Simulation summary

anisotropic Eliashberg theory in r2SCAN run on tetragonal As2KRh2 (I4/mmm) finished: anisotropic Eliashberg Tc (r2SCAN) = 0.0 K
r2SCAN run on hexagonal PdYbZn (P-62m) finished: net magnetization = 0.00 μB per atom
r2SCAN run on orthorhombic BaCuInSe3 (Cmcm) finished: largest principal effective mass of holes = 4.55 m_0, separation ΔE between the top valence band and the next lower band at the hole band edge = 0.11 eV, minimum energy separation to the next conduction band for states near the CBM = 1.26 eV, smallest separation ΔE_min to the next band for near-edge hole states = 0.00 eV, energy separation between the CBM and the opposite-spin conduction band edge = 0.00 eV, splitting between the spin-up and spin-down valence band maxima = 0.00 eV
r2SCAN run on CNb2S MAX phase finished: Fermi velocity (RMS average) = 5.36 10⁵ m/s, ωp,mid/ωp,min = 1.9
linear response in r2SCAN run on AlB2-type YB2 (P6/mmm) finished: r2SCAN electron-phonon coupling strength = 0.41
time-dependent LDA run on tetragonal AlW4 (I4/m) finished: energy loss at the strongest EEL peak by time-dependent density functional theory = 23.6 eV
rev-vdW-DF2 run on rhombohedral ClLuO (R-3m) finished: net magnetization = 0.00 μB per atom
r2SCAN+rVV10 run on tetragonal I6K2Pt (I4/m) finished: mass per unit volume = 5.16 g/cm³, decomposition energy (negative if stable) = -31 meV/atom, energy of cohesion = 2.73 eV atom⁻¹; vs experiment: I6K2Pt (Fm-3m): density 5.18 g/cm³
optB86b-vdW run on trigonal Ga3Pt2 (P-3m1) finished: net magnetization = 0.00 μB per atom
r2SCAN+rVV10 run on rhombohedral CsLiMoO4 (R3) finished: formation energy = -2.34 eV atom⁻¹
PBEsol run on hexagonal NTi2Zn (P6_3/mmc) finished: temperature coefficient of the phonon-limited resistivity at room temperature = 0.39 % per K
HSE06 run on monoclinic O4SnW (P2_1/c) finished: theoretical minimum direct energy gap = 3.17 eV; vs experiment: O4SnW (β, P213): band gap 2.7 eV (approximate)